Calculations on Sn at the bcc Mo Σ13 (431)[-111] symmetric tilt boundary (one solute per 1.01 nm² of boundary area) with GGA-PBEsol (remark: only its sign in r2SCAN was checked against measurements) yield a solute-induced change in the work of separation per solute atom in the Rice-Wang model, lowest-energy site on either fracture surface (negative = embrittling) of -1.92 eV.
With RPBE, we obtain for B at the Cu Σ11 (113) symmetric tilt GB with [1-10] tilt axis (fcc) (one solute per 0.85 nm² of boundary area) (remark: only its sign in r2SCAN was checked against measurements) a Rice-Wang strengthening energy per solute atom (positive = strengthening, negative = embrittling), solute left at its as-cleaved site of 0.43 eV.
Calculations on Zn at the Σ13 (31-40)[0001] symmetric tilt grain boundary in hcp Ru (one solute atom per 0.83 nm²) with r2SCAN meta-GGA (remark: only its sign was checked against measurements; the host has moments that may be an artifact) yield a Rice-Wang strengthening energy per solute atom (positive = strengthening, negative = embrittling), solute left at its as-cleaved site of -0.96 eV and a segregation-induced change in ideal work of fracture per unit area, solute staying at its as-cleaved site of -0.19 J m⁻².